First-principles data

- monoclinic ZrO2 [P21/c], Ga on Zr's site, charge -1, atom: Zr with 7 O at 2.06 to 2.30 Å, 3.5 Å from the defect: DFT (r2SCAN) ground-state q_Bader(Zr) 2.66 e, Δq_Bader(Zr) relative to the pristine bulk -0.01 e